DFT results

According to r2SCAN and r2SCAN+rVV10, orthorhombic Ge1 Sb2 Te4 (space group Pbam, no. 55) has an ε$_{inf}$ of 17.6, an ionic permittivity of 8.16, a n of 4.20, a birefringence magnitude of 0.591, a sub-bandgap reflectance of 0.379 and an electronic polarizability α$_{e}$ of 47.3 Å³ per formula unit. In the lab, Ge1 Sb2 Te4 (rock salt, Fm-3m) shows a refractive index of 3.6 (film, at 650 nm).
At the r2SCAN meta-GGA level, PbB5O7F3 (space group Cmc21) shows an ε$_{inf}$ of 2.64, an ionic permittivity of 5.15, a n of 1.62, a birefringence magnitude of 0.135, a sub-bandgap reflectance of 0.057 and an electronic polarizability α$_{e}$ of 15.0 Å³ per formula unit.
At the HSE06 hybrid DFT level, ZnAl2Se4 (space group I-4) shows an ε$_{inf}$ of 5.50, a n of 2.35, a birefringence magnitude of 0.007, a sub-bandgap reflectance of 0.162 and an electronic polarizability α$_{e}$ of 24.3 Å³ per formula unit.
At the r2SCAN and r2SCAN+rVV10 level, triclinic C$_{10}$H$_{24}$CdCl$_{2}$N$_{4}$S$_{2}$ (space group P-1, no. 2) shows an ε$_{inf}$ of 2.72, an ionic permittivity of 2.04, a n of 1.65, a birefringence magnitude of 0.187, a sub-bandgap reflectance of 0.060 and an electronic polarizability α$_{e}$ of 38.3 Å³ per formula unit.
At the r2SCAN and r2SCAN+rVV10 level, rhombohedral Bi2 S1 Te2 (space group R3m, no. 160) shows an ε$_{inf}$ of 19.7, an ionic permittivity of 60.4, a n of 4.44, a birefringence magnitude of 1.054, a sub-bandgap reflectance of 0.399 and an electronic polarizability α$_{e}$ of 32.6 Å³ per formula unit.
At the r2SCAN meta-GGA level, monoclinic B4 Ga8 O18 (space group Cm, no. 8) shows an ε$_{inf}$ of 3.00, an ionic permittivity of 4.83, a n of 1.73, a birefringence magnitude of 0.068, a sub-bandgap reflectance of 0.072 and an electronic polarizability α$_{e}$ of 32.4 Å³ per formula unit.
According to r2SCAN meta-GGA, trigonal Mg1 S14 Si2 Y6 (space group P3, no. 143) has an ε$_{inf}$ of 6.39, an ionic permittivity of 9.39, a n of 2.53, a birefringence magnitude of 0.014, a sub-bandgap reflectance of 0.188 and an electronic polarizability α$_{e}$ of 73.5 Å³ per formula unit.
According to r2SCAN meta-GGA, BiVO4 (space group Cmcm) (remark: has imaginary modes) has an ε$_{inf}$ of 4.80, a n of 2.19, a birefringence magnitude of 0.057, a sub-bandgap reflectance of 0.139, an electronic polarizability α$_{e}$ of 12.8 Å³ per formula unit and a highest polar longitudinal optical phonon frequency of 943 cm-1. In the lab, BiVO4 (phase not stated) shows a refractive index of 2.45 (single crystal, at 670 nm, mean refractive index).
At the r2SCAN+U and HSE06 level, orthorhombic Fe1 Ga1 O5 Sr2 (space group Cmc2$_{1}$, no. 36) shows an ε$_{inf}$ of 3.85, an ionic permittivity of 13.5, a n of 1.96, a birefringence magnitude of 0.163, a sub-bandgap reflectance of 0.105 and an electronic polarizability α$_{e}$ of 13.8 Å³ per formula unit.
According to HSE06 hybrid DFT, tetragonal La10 S19 (space group P4$_{2}$/n, no. 86) has an ε$_{inf}$ of 6.85, a n of 2.62, a birefringence magnitude of 0.093, a sub-bandgap reflectance of 0.200 and an electronic polarizability α$_{e}$ of 109 Å³ per formula unit.
At the r2SCAN and r2SCAN+rVV10 level, orthorhombic Ge1 S2 Se2 Sr2 (space group Ama2, no. 40) shows an ε$_{inf}$ of 5.16, an ionic permittivity of 5.43, a n of 2.27, a birefringence magnitude of 0.114, a sub-bandgap reflectance of 0.151 and an electronic polarizability α$_{e}$ of 25.9 Å³ per formula unit.
At the r2SCAN and HSE06 level, orthorhombic Co1 Cr1 Mg1 S4 (space group Imma, no. 74) shows an ε$_{inf}$ of 7.42, an ionic permittivity of 2.22, a n of 2.72, a birefringence magnitude of 0.151, a sub-bandgap reflectance of 0.214 and an electronic polarizability α$_{e}$ of 20.2 Å³ per formula unit.
According to r2SCAN meta-GGA, monoclinic O6 Sb1 Sc1 Sr2 (space group C2/m, no. 12) has an ε$_{inf}$ of 3.90, an ionic permittivity of 15.9, a n of 1.97, a birefringence magnitude of 0.013, a sub-bandgap reflectance of 0.107 and an electronic polarizability α$_{e}$ of 15.3 Å³ per formula unit.
At the r2SCAN meta-GGA level, cubic F3 In1 (space group Pm-3m, no. 221) shows an ε$_{inf}$ of 2.02, an ionic permittivity of 3.40, a n of 1.42, a birefringence magnitude of 0.000, a sub-bandgap reflectance of 0.030 and an electronic polarizability α$_{e}$ of 4.29 Å³ per formula unit. Experimentally, F3 In1 (R-3c) has a refractive index of 1.453 (at 589 nm).
According to HSE06 hybrid DFT, trigonal Mg1 O6 Pd1 Te1 (space group P-31c, no. 163) has an ε$_{inf}$ of 4.65, a n of 2.16, a birefringence magnitude of 0.470, a sub-bandgap reflectance of 0.134 and an electronic polarizability α$_{e}$ of 13.2 Å³ per formula unit.
According to r2SCAN and r2SCAN+rVV10, orthorhombic Bi3 In1 S6 (space group Cmc2$_{1}$, no. 36) has an ε$_{inf}$ of 11.2, an ionic permittivity of 77.6, a n of 3.35, a birefringence magnitude of 0.089, a sub-bandgap reflectance of 0.292 and an electronic polarizability α$_{e}$ of 46.5 Å³ per formula unit.
According to r2SCAN meta-GGA, orthorhombic Au1 La1 O2 (space group Immm, no. 71) has an ε$_{inf}$ of 5.31, an ionic permittivity of 6.75, a n of 2.31, a birefringence magnitude of 0.335, a sub-bandgap reflectance of 0.156 and an electronic polarizability α$_{e}$ of 10.5 Å³ per formula unit.
According to HSE06 hybrid DFT, rhombohedral As2 Ni2 O8 Sr1 (space group R-3, no. 148) has an ε$_{inf}$ of 3.39, a n of 1.84, a birefringence magnitude of 0.051, a sub-bandgap reflectance of 0.088 and an electronic polarizability α$_{e}$ of 16.6 Å³ per formula unit.
According to HSE06 hybrid DFT, orthorhombic Cr1 Mg1 S4 Sc1 (space group Imma, no. 74) has an ε$_{inf}$ of 5.93, a n of 2.43, a birefringence magnitude of 0.098, a sub-bandgap reflectance of 0.174 and an electronic polarizability α$_{e}$ of 21.0 Å³ per formula unit.
At the HSE06 hybrid DFT level, CrMoF6 (space group R-3) shows an ε$_{inf}$ of 2.63, a n of 1.62, a birefringence magnitude of 0.034, a sub-bandgap reflectance of 0.056 and an electronic polarizability α$_{e}$ of 8.64 Å³ per formula unit.
At the HSE06 hybrid DFT level, SrZrV2O8 (space group P-3m1) shows an ε$_{inf}$ of 3.54, a n of 1.88, a birefringence magnitude of 0.064, a sub-bandgap reflectance of 0.093 and an electronic polarizability α$_{e}$ of 20.6 Å³ per formula unit.
At the HSE06 hybrid DFT level, orthorhombic Al1 Ca2 F7 (space group Pnma, no. 62) shows an ε$_{inf}$ of 2.01, a n of 1.42, a birefringence magnitude of 0.017, a sub-bandgap reflectance of 0.030 and an electronic polarizability α$_{e}$ of 7.65 Å³ per formula unit.
At the r2SCAN+U and HSE06 level, rhombohedral Hf1 Mn1 O12 S3 (space group R3c, no. 161) shows an ε$_{inf}$ of 2.46, an ionic permittivity of 4.55, a n of 1.57, a birefringence magnitude of 0.002, a sub-bandgap reflectance of 0.049 and an electronic polarizability α$_{e}$ of 20.2 Å³ per formula unit.
According to r2SCAN meta-GGA, monoclinic Ag1 Bi1 C2 O6 (space group C2/c, no. 15) has an ε$_{inf}$ of 3.62, an ionic permittivity of 12.8, a n of 1.90, a birefringence magnitude of 0.224, a sub-bandgap reflectance of 0.097 and an electronic polarizability α$_{e}$ of 14.6 Å³ per formula unit.
At the r2SCAN meta-GGA level, tetragonal Ag1 Mg1 O4 P1 (space group I-4, no. 82) shows an ε$_{inf}$ of 2.64, an ionic permittivity of 3.12, a n of 1.62, a birefringence magnitude of 0.007, a sub-bandgap reflectance of 0.057 and an electronic polarizability α$_{e}$ of 8.48 Å³ per formula unit.
At the HSE06 hybrid DFT level, triclinic Al1 Ga1 Mg1 Se1 Te3 (space group P1, no. 1) shows an ε$_{inf}$ of 6.56, a n of 2.56, a birefringence magnitude of 0.075, a sub-bandgap reflectance of 0.192 and an electronic polarizability α$_{e}$ of 32.8 Å³ per formula unit.
According to HSE06 hybrid DFT, monoclinic Ge2 O6 Si1 (space group C2/c, no. 15) has an ε$_{inf}$ of 2.42, a n of 1.55, a birefringence magnitude of 0.037, a sub-bandgap reflectance of 0.047 and an electronic polarizability α$_{e}$ of 10.4 Å³ per formula unit.
According to HSE06 hybrid DFT, orthorhombic Cu1 Dy1 S2 (space group Pnma, no. 62) has an ε$_{inf}$ of 6.39, a n of 2.53, a birefringence magnitude of 0.136, a sub-bandgap reflectance of 0.188 and an electronic polarizability α$_{e}$ of 12.6 Å³ per formula unit.
According to r2SCAN+U and HSE06, CsFe3(SeO3)2F6 (space group P-3m1) has an ε$_{inf}$ of 3.00, an ionic permittivity of 5.95, a n of 1.73, a birefringence magnitude of 0.225, a sub-bandgap reflectance of 0.072 and an electronic polarizability α$_{e}$ of 26.3 Å³ per formula unit.
According to HSE06 hybrid DFT, monoclinic H2 K1 O2 P1 (space group C2/c, no. 15) has an ε$_{inf}$ of 2.26, a n of 1.50, a birefringence magnitude of 0.023, a sub-bandgap reflectance of 0.040 and an electronic polarizability α$_{e}$ of 5.96 Å³ per formula unit.
At the PBEsol+U level, CrWO4 (space group Cmmm) shows an ε$_{inf}$ of 6.76, an ionic permittivity of 15.0, a n of 2.60, a birefringence magnitude of 0.294, a sub-bandgap reflectance of 0.198 and an electronic polarizability α$_{e}$ of 10.0 Å³ per formula unit.
According to PBEsol+U, hexagonal Eu1 N7 Si4 Yb1 (space group P6$_{3}$mc, no. 186) (remark: has imaginary modes) has an ε$_{inf}$ of 5.52, a n of 2.35, a birefringence magnitude of 0.004, a sub-bandgap reflectance of 0.162, an electronic polarizability α$_{e}$ of 21.6 Å³ per formula unit and a highest polar longitudinal optical phonon frequency of 1038 cm-1.